| Formula | Space group | Method | r2SCAN superconducting critical temperature from the anisotropic Eliashberg equations [K] |
|---|---|---|---|
| Mg2PtCu | Fm-3m | anisotropic Eliashberg theory in r2SCAN | 0.0 |
| Y2H3 | P42/mcm | anisotropic Eliashberg theory in r2SCAN | 0.6 |